Calculated properties

rhombohedral BaBiO3 (space group R-3) was studied in r2SCAN, where its O quadrupolar coupling constant CQ (absolute value) equals 6.67 MHz and its O NQR frequency ν_NQR (highest line) equals 2.00 MHz.
Within r2SCAN, BaNi2Sn2 (space group C2/m) is found to have a Ni quadrupolar coupling constant CQ (absolute value) of 8.49 MHz, a Ni NQR frequency ν_NQR (highest line) of 4.79 MHz, a principal component of the electric field gradient at the tin site of 17.3 ×10²¹ V/m² and a Sn quadrupolar asymmetry parameter ηQ of 0.11.
Within r2SCAN, Cu2TiSn (space group Pmmn) is found to have a Ti quadrupolar coupling constant CQ (absolute value) of 6.56 MHz, a Ti NQR frequency ν_NQR (highest line) of 1.40 MHz, a principal component of the electric field gradient at the tin site of 11.6 ×10²¹ V/m² and a Sn quadrupolar asymmetry parameter ηQ of 0.69.
Within r²SCAN+rVV10, gamma-AlO(OH) (space group Cmc21) is found to have a H quadrupolar coupling constant CQ (absolute value) of 0.204 MHz and a H NQR frequency ν_NQR (highest line) of 0.154 MHz.